DFT (PBE) predicts that monoclinic MgSc3In3HfO12 [C2, No. 5] has a mean distance from Sc to its 4 nearest neighbours of 2.029 Å and a mean distance from In to its 4 nearest neighbours of 2.103 Å.